Calculated properties

HISS run on (010) TaInO3 surface [C2/m], 8.3 Å slab finished: computed energy gap = 2.36 eV
hybrid DFT (HSE06) run on (100) HgPb2S3 surface [C2/m], 6.0 Å slab finished: average distance from each atom to its closest neighbor = 2.567 angstrom, height difference between the highest and lowest nuclei in the film = 3.759 angstrom, closest atom–atom distance = 2.394 angstrom